Simulation summary

r2SCAN run on orthorhombic InPtSr in Pnma finished: formation energy = -0.88 eV per atom
r2SCAN run on orthorhombic AuMgF7 in Imma finished: density = 4.45 g/cm³, energy above competing phases = -34 meV/atom, cohesive energy = 3.19 eV/atom
r2SCAN+U run on monoclinic K2CoSe2O6 in C2/m (remark: the magnetic order is undecided) finished: largest atomic moment = 2.66 μB, magnetisation = 0.00 T, lead of parallel spins over the best other order = 0.0 meV per magnetic atom
r2SCAN run on ZnTi2N MAX phase finished: computed band gap = 0.00 eV
r2SCANh run on monoclinic vanadium dioxide (VO2) in P2_1/c finished: formation energy = -2.69 eV per atom [lab value: formation enthalpy = -718 kJ/mol (distorted TiO2 type)]
r2SCAN+rVV10 run on trigonal TlHgSi7As in P3m1 finished: shear modulus = 24.1 GPa, Young's modulus = 60.6 GPa
r2SCAN run on TiNbMo in P4/nmm finished: density = 7.79 g/cm³, energy above competing phases = -11 meV/atom, cohesive energy = 5.66 eV/atom, states at Fermi level = 0.94 per eV per atom
r2SCAN run on hexagonal Al6Fe6Ti in P6/mmm finished: net magnetic moment = 0.90 μB per atom